Computed values

With r²SCAN+rVV10, we obtain for Y2SbO5 (space group P1) a formation energy of -3.1 eV per atom.

Calculations on NbCo2As3 (space group C2/m) with r²SCAN+rVV10 yield a volume of 15 Å³ per atom.

With DFT (r2SCAN), we obtain for La3ZrN4 (space group P-1) a density of 7.09 g/cm³, an energy above competing phases of 20 meV/atom, a cohesive energy of 6.20 eV/atom and a states at Fermi level of 0.19 per eV per atom.

With DFT (r2SCAN), we obtain for LiFeTe2 (space group P-3m1) a calculated band gap of 0.0 eV.

Calculations on ZrWMoO7 (space group P21) with r²SCAN+rVV10 yield a density of 6.83 g/cm³, an energy above competing phases of 35 meV/atom, a cohesive energy of 6.72 eV/atom and a states at Fermi level of 0.05 per eV per atom.

Calculations on skutterudite RhAs3 with DFT (r2SCAN) yield an energy given off on taking up solid S of 0.31 eV per S atom and a mass that the first step takes up as S of 29.4 %.

Calculations on La3Nb2Ge2 (space group Pmma) with DFT (r2SCAN) yield a density of 6.78 g/cm³, an energy above competing phases of 173 meV/atom, a cohesive energy of 5.11 eV/atom and a states at Fermi level of 0.45 per eV per atom.

With r²SCAN+rVV10, we obtain for CoSiTe3 (space group R-3) (spin polarization neglected) a formation energy of -0.1 eV per atom.

With r²SCAN+rVV10, we obtain for In2TeS2 (space group I41md) a density of 4.52 g/cm³, an energy above competing phases of 35 meV/atom and a cohesive energy of 3.41 eV/atom.

Calculations on V3O7 (space group C2/c) with r²SCAN+U yield a formation energy of -2.3 eV per atom. In the lab, it shows a formation enthalpy of -2327.9 kJ/mol (298 K).

With r²SCAN+rVV10, we obtain for MoS4 (space group P1) a density of 3.19 g/cm³, an energy above competing phases of 26 meV/atom and a cohesive energy of 4.23 eV/atom.

With DFT (r2SCAN), we obtain for Sc3S4 (space group C2/m) a bulk modulus of 70 GPa.

Calculations on ZnScO (space group R-3) with DFT (r2SCAN) yield a density of 4.99 g/cm³, an energy above competing phases of 88 meV/atom, a cohesive energy of 4.99 eV/atom and a states at Fermi level of 0.30 per eV per atom.

Calculations on Au2O (space group Pn-3m) with r²SCAN+U yield a net magnetic moment of 0.0 μB per atom.

With hybrid DFT (HSE06), we obtain for CaBi2SnO8 (space group P2) a calculated band gap of 1.6 eV.

Calculations on AgIn(SeO4)2 (space group C2/m) with DFT (r2SCAN) yield a density of 4.82 g/cm³, an energy above competing phases of 1 meV/atom and a cohesive energy of 3.64 eV/atom.

With r²SCAN+U, we obtain for CdGaMoO4 (space group R3m) a formation energy of -1.8 eV per atom.

Calculations on TaWMn4Al4Si8 (space group Cmmm) with DFT (r2SCAN) yield a shear modulus of 155 GPa and a Young's modulus of 365 GPa.

With r²SCAN+rVV10, we obtain for Mn2Zn3Sb4 (space group P-4m2) a density of 6.57 g/cm³, an energy above competing phases of 194 meV/atom, a cohesive energy of 2.51 eV/atom and a states at Fermi level of 0.44 per eV per atom.

With DFT (r2SCAN), we obtain for PdPtZn2 (space group P4/mmm) a bulk modulus of 179 GPa.

Calculations on Fe3RhO6 (space group R3) with r²SCAN+U yield a net magnetic moment of 0.5 μB per atom.

With r²SCAN+rVV10, we obtain for Ag3F8 (space group P21/c) (remark: the magnetic order is undecided) a net magnetic moment of 0.1 μB per atom.

Calculations on SbPS4 (space group P-1) with r²SCAN+rVV10 yield a density of 3.24 g/cm³ and a cohesive energy of 3.38 eV/atom.

Calculations on K4CdO3 (space group Imm2) with DD-RSH-CAM with spin-orbit coupling yield a calculated band gap of 4.3 eV.

Calculations on a BaCa3TiAs4(100) slab (space group P-43n) with DFT (r2SCAN) yield a surface energy of 0.7 J/m².

Calculations on a La5Th8PuAm(0001) slab (space group P3m1) with r²SCAN+rVV10 yield a surface energy of 0.9 J/m².

Calculations on W2MoN5 (space group P63/mmc) with DFT (r2SCAN) (remark: the magnetic order is undecided) yield a net magnetic moment of 0.0 μB per atom.

With DFT (r2SCAN), we obtain for Y3BO3N2 (space group P-6m2) a density of 4.41 g/cm³, an energy above competing phases of 109 meV/atom and a cohesive energy of 6.86 eV/atom.

With r²SCAN+U, we obtain for TiV2O6 (space group C2/m) a volume of 13 Å³ per atom.

Calculations on Ba3YWAs5 (space group C2/c) with DFT (r2SCAN) yield a density of 5.58 g/cm³, an energy above competing phases of 85 meV/atom and a cohesive energy of 4.38 eV/atom.

With r²SCAN+rVV10, we obtain for TeS2 (space group Ama2) (spin polarization neglected) a volume of 30 Å³ per atom.

With DFT (r2SCAN), we obtain for the (100) surface of MoMn5C2 (space group Cmmm) a surface energy of 1.2 J/m².